{"formula": "C16H15NO8", "sg": "No. 2", "xc": "r2SCAN+rVV10", "electron DOS mass m_de [m₀]": 3.1, "effective density of states in the conduction band at 300 K [cm^-3]": 1.4e+20, "energy difference between the first and second conduction bands [eV]": 0.10, "effective mass of holes [m₀]": 9.4, "m_h* (DOS) [m₀]": 6.7, "300 K effective density of valence-band states N_V [cm^-3]": 4.3e+20}